{"formula": "cesium hexafluorogermanate", "sg": "Fm-3m", "experimental value": "density = 4.1 g/cm³ (I1_1)", "xc": "PBE0", "theoretical direct gap E_g^dir [eV]": 9.40, "volumetric mass density [g/cc]": 3.96, "decomposition energy ΔE_d (compound minus competing phases) [meV atom⁻¹]": -68}